Within HSE, Ca2Pt3Ag intermetallic (space group R-3m) is found to have a compression modulus of 116 GPa.
Within MGGAC, the sodium potassium palladium hydride NaKPdH2 (space group I4mm) (remark: doubtful: the gap is so narrow that the bands may be inverted) is found to have an effective mass of electrons of 0.24 m_0.
Ca2CdIBr5 (space group Cm) (-1.2% uniaxial strain along [010]) was studied in PET-OMAD-S+D3(BJ) (machine-learned potential) (remark: without LO-TO splitting), where its highest phonon wavenumber at q = 0 (without LO–TO splitting) equals 243 cm-1.
H4SnNI3 (space group R3) was studied in MACE-MPA-0 (machine-learned potential), where its minimum optical phonon frequency ω_min at the Γ point (imaginary modes negative) equals 34.39 cm-1.
GaBNAs (space group P-6m2) (+0.5% (0001) biaxial strain) was studied in HSE06+D3(BJ), where its calculated E_g^dir equals 0.630 eV.
Sc3BiSeTe5 (space group Cm) (+2% biaxial strain in the (100) plane, other dimensions held) was studied in rVV10 (remark: without LO-TO splitting), where its highest phonon wavenumber at q = 0 (without LO–TO splitting) equals 232 cm-1.
the sodium bismuth tantalum oxide NaBi2TaO6 (space group R3) (+3% (10-10) biaxial strain) was studied in SevenNet-l3i5 (machine-learned potential), where its strain energy equals 6.181 meV/atom and its average in-plane stress (tensile positive) equals 2.131 GPa.
Within WC, Rh3Al (space group P4/mbm) (on the lattice of Pd3Al) is found to have a calculated E_g of 0.00 eV.
the indium tin fluoride InSnF5 (space group Immm) (+0.75% (001) biaxial strain) was studied in GGA-PBEsol, where its minimum optical phonon frequency ω_min at the Γ point (imaginary modes negative) equals 26.50 cm-1, its mean clamped-ion dielectric constant equals 2.810 and its polarization-averaged long-wavelength refractive index equals 1.676.
Within r²SCAN, SrMgO4 (space group C2) (remark: without LO-TO splitting) is found to have a highest phonon wavenumber at q = 0 (without LO–TO splitting) of 875 cm-1.
Within HSE06+D3, Kr (space group Pm-3n) (at 3 GPa) is found to have an atomic volume of 36.5 Å³/atom.
Within PBEsol on HSE06 bands with spin–orbit coupling, the tin silicide SnSi2 (space group I41/amd) (-0.8% (110) biaxial strain) (remark: doubtful) is found to have a one-third of the trace of the electron mobility tensor at 300 K of 1399 cm²/(V s) and a 300 K electron mobility averaged within the strain plane of 1235 cm²/(V s).
Y4CuZn intermetallic (space group P4/mmm) (same cell size and shape as Y4AgZn) was studied in MACE-MPA-0 (machine-learned potential) (remark: without LO-TO splitting), where its highest phonon wavenumber at q = 0 (without LO–TO splitting) equals 124 cm-1.
CoNiRu4 intermetallic (space group P4/mmm) was studied in MACE-MPA-0 (machine-learned potential), where its E_f equals 0.16 eV atom⁻¹.
Within G0W0+BSE, beta-TeO3 (-4.5% (11-20) biaxial strain) is found to have a refractive index n at 589 nm with electron-hole interaction of 2.048.
the copper niobium antimonide CuNb2Sb3 (space group P-4m2) was studied in HSE, where its minimum optical phonon frequency ω_min at the Γ point (imaginary modes negative) equals 94.07 cm-1.